We ran RPBE on rescaled r2SCAN geometries on interstitial He in Ni3Al in Pm-3m (under 1 bar of He, if no compound forms) (remark: not checked against measurements; run without spin, though r2SCAN would give the crystal moments) and found that its log10 of the helium solubility (atoms per host atom) at 100 °C is -64.8, its log10 of the helium solubility (atoms per host atom) at 400 °C is -38.5 and its log10 of the helium solubility (atoms per host atom) at 800 °C is -26.4.
We ran r2SCAN on interstitial He in TaN in P-62m (under 1 bar of He, if no compound forms) (remark: not checked against measurements) and found that its log10 of the helium solubility (atoms per host atom) at 100 °C is -73.9, its log10 of the helium solubility (atoms per host atom) at 400 °C is -43.8 and its log10 of the helium solubility (atoms per host atom) at 800 °C is -29.9.